Simulation summary

At the BLYP level, Ga substituting for Pb in PbCdSn2Te4 (P2/m) (1 in 4) (remark: doubtful: it includes the strain energy of another functional's geometry) shows a substitutional energy of 0.68 eV.
According to optPBE-vdW, the Au<sub>Rh</sub> defect (10-fold site) in hexagonal YRh<sub>4</sub>Ga<sub>6</sub> (P-6m2) (1/12 substitution) (remark: doubtful: it includes the strain energy of another functional's geometry) has a substitutional energy of 0.66 eV.
At the r2SCAN level, the Ti<sub>Ta</sub> defect (site 1 of 2) in 6R-TaS<sub>2</sub> (R3m) (1/8 substitution) (remark: doubtful: it includes the strain energy of another functional's geometry) shows a substitutional energy of -1.13 eV.
According to PBEsol, the Pd<sub>Pt</sub> defect (site 1 of 3) in monoclinic BaPt<sub>2</sub>P<sub>3</sub> (P2<sub>1</sub>/c) (1/8 substitution) has a substitutional energy of 0.48 eV.
According to r2SCAN, the Ir<sub>Co</sub> defect in rhombohedral Mn<sub>3</sub>CoSi<sub>4</sub> (R3) (1/4 substitution) has a substitutional energy of -0.54 eV.
At the rVV10 level, the I<sub>Se</sub> defect (site 3 of 4) in trigonal NbWS<sub>2</sub>Se<sub>2</sub> (P3m1) (1/16 substitution) shows a substitutional energy of -0.06 eV.
At the PBEsol level, Sb substituting for Ge (site 4 of 5) in Ge5Si3C6 (Cm) (1 in 15) shows a substitutional energy of 2.09 eV.
At the r2SCAN+D3(BJ)-ATM level, Ge substituting for Sb in Na4Ag2PSb (Amm2) (1 in 4) shows a substitutional energy of 1.74 eV.
At the PBEsol level, Na substituting for Ti (3-fold site) in Ti3AlC2 (P63/mmc) (1 in 24) shows a substitutional energy of 5.04 eV.
According to SevenNet-0 (machine-learned potential), Au substituting for Pd (next to 1 In, 6 Pd and 7 Ti) in Ti2Pd3In (P-3m1) (1 in 18) has a substitutional energy of 0.33 eV.
According to r2SCAN, the La<sub>Sr</sub> defect in monoclinic Sr<sub>2</sub>VNbO<sub>6</sub> (C2/m) (1/6 substitution) (remark: doubtful) has a substitutional energy of -0.88 eV.
According to r2SCAN, the Si<sub>Ge</sub> defect (site 1 of 3) in tetragonal La<sub>2</sub>Cu<sub>4</sub>Ge<sub>3</sub>As (P4mm) (1/9 substitution) has a substitutional energy of -0.07 eV.
At the HSE06 level, the Ti<sub>Nb</sub> defect (14-fold site) in monoclinic Nb<sub>6</sub>CP<sub>2</sub> (C2/m) (1/18 substitution) (remark: doubtful: it includes the strain energy of another functional's geometry) shows a substitutional energy of -0.40 eV.
According to HSE06, the Sn<sub>Ir</sub> defect in L10 VIr (P4/mmm) (1/16 substitution) has a substitutional energy of 0.34 eV.
According to PBEsol, the Tl<sub>In</sub> defect in trigonal SrInP (P3m1) (1/9 substitution) has a substitutional energy of 0.20 eV.
At the r2SCAN+D3(BJ) level, Sn substituting for Ge in Cu2GeS3 (Cmc21) (1 in 6) (remark: doubtful: it includes the strain energy of another functional's geometry) shows a substitutional energy of 0.05 eV.
At the r2SCAN level, Re substituting for Li (site 1 of 2) in hexagonal LiO (P63/mmc) (1 in 16) (remark: doubtful: two programs disagree under PBEsol) shows a substitutional energy of -3.58 eV.
According to PET-OMat-S (machine-learned potential), the Pt<sub>Ag</sub> defect in monoclinic AgP<sub>3</sub>O<sub>8</sub> (C2/m) (1/4 substitution) has a substitutional energy of 2.86 eV.
At the r2SCAN+SOC level, the C<sub>N</sub> defect in hexagonal Ti<sub>5</sub>Ge<sub>3</sub>N (P6<sub>3</sub>/mcm) (1/4 substitution) shows a substitutional energy of 1.79 eV.
According to PBEsol, a vanadium dopant on a Ru site in Ba2LaRuO6 (barium lanthanum ruthenium oxide) (No. 148) (1-in-4 replacement) (remark: not the ground state) has a substitutional energy of -4.61 eV.
According to r2SCAN, the Se<sub>Te</sub> defect in sulvanite-type Cu<sub>3</sub>TaTe<sub>4</sub> (1/16 substitution) has a substitutional energy of -0.52 eV.
At the r2SCAN level, the Mg<sub>Sn</sub> defect in tetragonal Pd<sub>5</sub>SnGe (P4/mmm) (1/4 substitution) shows a substitutional energy of -0.18 eV.
At the PBEsol level, the Ge<sub>Si</sub> defect (site 2 of 2) in tetragonal PdSi<sub>3</sub>P<sub>4</sub> (I-42m) (1/12 substitution) shows a substitutional energy of 0.32 eV.
At the r2SCAN+rVV10 level, the Fe<sub>Pt</sub> defect (13-fold site) in orthorhombic Pt<sub>2</sub>PdGe (Fmmm) (1/16 substitution) (remark: doubtful: it includes the strain energy of another functional's geometry) shows a substitutional energy of 0.53 eV.